We ran r2SCAN on interstitial zinc in TiIrO₄ [Cmmm] and found that its voltage for one added Zn atom is -0.13 V, its volume that one added Zn atom takes up is 11.9 Å³ and its change of the cell's net moment with one Zn atom added is 1.29 μB.